Calculated properties

Crystal, Space group, Method, Bulk modulus [GPa], measured
Hg₂Zn₂S₃Se, "P3m1, No. 156", PET-OMat-S (machine-learned potential), 53, -
GaN, -, PBEsol+D3(BJ), 184, bulk modulus 200 GPa (recommended rounded value)
FePd₃PtNi₃, "P4̄m2, No. 115", EAM (force field), 171, -
YbPbTe2, R-3m, SevenNet-0 (machine-learned potential), 33, -